compound & space group & system & theory & result \\
\hline
Mo2As3P & Cm, monoclinic & (20-1) face & the study of adsorption in BEEF-vdW (on RPBE's structures) & Bayesian error estimate σ for the adsorption energy of nitrogen (BEEF-vdW) 0.15 eV \\
VMo & Cmmm, orthorhombic & (001) face, slab: large & the study of adsorption in BEEF-vdW (on RPBE's structures) & Bayesian error estimate σ for the adsorption energy of nitrogen (BEEF-vdW) 0.19 eV; Bayesian error estimate σ for the adsorption energy of oxygen (BEEF-vdW) 0.24 eV; spread of the difference between the N* and O* binding energies across the BEEF-vdW ensemble 0.19 eV \\